First-principles data

Compound & Case & Functional & Remark & Silicon 2p core-electron binding energy relative to its average inside the Si with the defect absent [eV] & Si 2p core-level shift in the initial-state approximation, relative to the average for atoms inside the silicon in the absence of the defect [eV] & Final-state component of the Si 2p CLS (vs. defect-free Si interior average) [eV] \\
\hline
SiO2 film on the Si(001) substrate in model 3 & Si atom (bonded to 3 O at 1.63 to 1.65 Å and 1 Si at 2.39 Å; 1.8 Å from the defect's centre; 0.1 Å into the amorphous SiO2 from the interface) at a Si vacancy (charge 0; 0.6 Å into the Si from the interface) in a stack & PBEsol ΔSCF on HSE06 geometries & atoms' shifts narrowly missed their lab check; one small model of the interface; includes a wider rearrangement of the stack; atoms move off their sites; the frozen core made Si's shifts 12% too large in test molecules; includes this model's interface dipole & 2.72 & 1.61 & 1.11 \\